Calculated properties

At the DFT-r2SCAN level, an O vacancy holding one H (charge 0; as H on metal; the missing O was bonded to 1 In, 1 Ga and 1 Zn; nearest metals Ga at 1.7 Å, Zn at 1.9 Å, In at 2.5 Å, In at 3.7 Å and In at 3.9 Å) in amorphous In-Ga-Zn oxide (In:Ga:Zn = 2:1:1) (remark: not checked against measurements; a learned potential made the glass; it may ionize in a larger cell; this form is never the stable one in HSE06) shows a standard deviation σ of the entire In, Ga and H hyperfine pattern in ESR of 741.8 mT, an rms width of the whole ESR spectrum from In, Ga and H hyperfine coupling with the dominant nucleus omitted of 25.4 mT and a spin PR (fraction of the ~170-atom supercell) of 0.025.